HSE06 run on NbRu₂Cu [Fm3̄m, #225] finished: calculated band gap = 0.00 eV
PBEsol run on VWP₂ [P3̄m1, #164] finished: formation energy = -0.73 eV per atom
PBEsol run on SrCu2GeP [I4mm], on the lattice of SrPd2GeP finished: resistivity times mean free path, ρλ (along c) = 19.73 10⁻¹⁶ Ω m²
PET-OMat-S (machine-learned potential) run on NiCuGa₂ [I4̄m2, #119] finished: shear modulus (Hill average) = 35.91 GPa, Young's modulus (Hill average) = 98.12 GPa, elastic constant C11 = 158.4 GPa, elastic constant C12 = 124.6 GPa, elastic constant C13 = 91.75 GPa, elastic constant C33 = 169.7 GPa
SevenNet-l3i5 (machine-learned potential) run on NbTiMo₄ [Cmmm, #65] finished: formation energy = -0.15 eV per atom
r2SCAN run on FePd₃ [I4/mmm, #139] finished: lowest optical phonon at the zone centre (negative if imaginary) = 137.4 cm⁻¹
PET-OMAD-S (machine-learned potential) run on ZnScAlSe₃Te [P1, #1] (remark: without LO-TO splitting) finished: highest zone-center phonon = 355 cm⁻¹
MACE-MPA-0 (machine-learned potential) run on Sn₄Si₃C [P3m1, #156], (0001)-plane biaxial strain: +2.25% (remark: without LO-TO splitting) finished: highest zone-center phonon = 446 cm⁻¹
PET-OMat-S+D3(BJ) (machine-learned potential) run on AlBP₂ [R3m, #160] (remark: without LO-TO splitting) finished: highest zone-center phonon = 719 cm⁻¹
r2SCAN run on RbK2F3 [Immm] finished: lattice constant b = 5.117 Å, lattice constant c = 13.27 Å, density = 2.919 g/cm³, mean distance to the nearest neighbour = 2.581 Å, mean distance from K to its 5 nearest neighbours = 2.562 Å
PBEsol run on Ba3Lu4O9 [R32], +2% biaxial strain in the (0001) plane (remark: without LO-TO splitting) finished: highest zone-center phonon = 652 cm⁻¹
LDA run on Rb2AuCuSe2 [C2/m] finished: hole mass (harmonic mean over directions) = 0.398 m_e, shear modulus (Hill average) = 6.70 GPa, Young's modulus (Hill average) = 18.39 GPa, Poisson's ratio (Hill average) = 0.372, longitudinal speed of sound in a polycrystal = 2.508 km/s